{"compound": "amorphous InGaZnO4 of low density (4.75 g/cm³)", "system": "In atom (with a share of the trapped electrons; neighbours O at 2.11, 2.18, 2.19 and 2.39 Å; nearest metal In at 2.72 Å; 3.56 Å from the defect) at interstitial H (charge -1; as a hydroxyl; nearest metals Ga at 2.4 Å, Zn at 2.6 Å, In at 2.8 Å, Zn at 3.3 Å and Zn at 3.4 Å)", "method": "r2SCAN ΔSCF", "remark": "not checked against measurements; a learned potential made the glass; metals trap two of the electrons, and in HSE06 such forms are almost never as stable as charge +1; includes a lasting rearrangement of the glass; without the cell's charged background, about 0.2 eV higher per unit of positive charge", "core-level In 3d binding-energy shift (relative to its element's mean in the defect-free film) [eV]": -0.51}